Computed values

crystal & case & functional & remark & shortest distance from the molecule's Ru to the surface's Rh [Å] & shortest distance from the molecule's C to the surface's Rh [Å] & elongation of the molecule's most stretched Ru-C bond on adsorption [%] & net Bader charge of the adsorbed molecule [e] \\
\hline
pristine Rh(111) & bis(ethylcyclopentadienyl)ruthenium adsorbed, 0.99 nm² periodic slab model & r2SCAN+rVV10 & crowded by its periodic images; r2SCAN+rVV10's magnetism here may be an artefact; the adsorbed molecule has a nearly broken bond & 2.50 & 2.08 & 100 & -0.05 \\